DFT results

Within DFT-r2SCAN, an O atom (bonded to 1 In, 2 Ga and 1 Zn; 2.84 Å from the defect) at an O vacancy holding two H (charge +2; as one H on metal and a hydroxyl; the missing O was bonded to 2 In and 2 Ga; nearest metals Ga at 1.8 Å, Ga at 2.2 Å, In at 2.4 Å, In at 2.5 Å and Zn at 3.5 Å) in amorphous indium gallium zinc oxide with an atomic ratio of In:Ga:Zn = 4:2:3 (remark: not checked against measurements; a learned potential made the glass; without the cell's charged background, about 0.2 eV higher per unit of positive charge; with the core hole its sign may differ) is found to have an initial-state O 1s binding energy relative to the average for oxygen in the defect-free film of 0.47 eV and a ΔEB(O 1s, initial state) with respect to the same site in the defect-free cell of 0.04 eV. Within DFT-r2SCAN, an O atom (neighbours Zn at 1.90 Å (which has 4 O), Zn at 1.96 Å (4 O), Zn at 1.98 Å (4 O), Zn at 2.05 Å (5 O); 2.6 Å from the defect) at interstitial H (charge -1; as H on metal; nearest metals Zn at 1.6 Å, Zn at 1.7 Å, Zn at 2.5 Å, Zn at 2.9 Å and Zn at 3.1 Å) in low-density amorphous InGaZnO4 (5.53 g/cm³) (remark: not checked against measurements; a learned potential made the glass; usually not the lowest form at this charge; includes a lasting rearrangement of the glass; without the cell's charged background, about 0.2 eV higher per unit of positive charge; with the core hole its sign may differ) is found to have an initial-state O 1s binding energy relative to the average for oxygen in the defect-free film of -0.39 eV and a ΔEB(O 1s, initial state) with respect to the same site in the defect-free cell of -0.78 eV.